compound; system; functional; remark; result
W(110) with 5.3 Cl per nm² on its terrace; etch step *WO2Cl + *Cl → WO2Cl2(g) (the W is an adatom, and takes Cl from the terrace), 1.13 nm² cell; rev-vdW-DF2//r²SCAN+rVV10; "not checked against measurements; a higher saddle may lie on the way"; "energy barrier 1.01 eV; activation energy of the reverse reaction, measured from the adsorbed products 0.10 eV; max_(i<j) (E_j − E_i) along the reaction path, including desorption 4.00 eV"
Mo(NH2)F4 adsorbed on Mo/N-terminated β-Mo2N(001); -; rev-vdW-DF2; this method missed its lab check; reaction energy to form it from solid molybdenum and gaseous HF, NH3 and H2 -6.18 eV
gas-phase dissociation HfCl2(NEtMe)⁻ → HfCl2 + NEtMe⁻; -; ωB97M-V//ωB97X-D3(BJ); not checked against measurements; dissociation energy at 0 K 4.19 eV
Hf–Au pair (neutral atoms, isolated); lowest electronic state found, head-on collision, by centre-of-mass energy; scalar-relativistic CCSD(T); "not checked against measurements; lacks spin-orbit coupling, which matters here"; "internuclear separation at closest approach for E = 1 eV 1.950 Å; internuclear separation at closest approach for E = 3 eV 1.870 Å; internuclear separation at closest approach for E = 10 eV 1.704 Å; internuclear separation at closest approach for E = 100 eV 1.230 Å"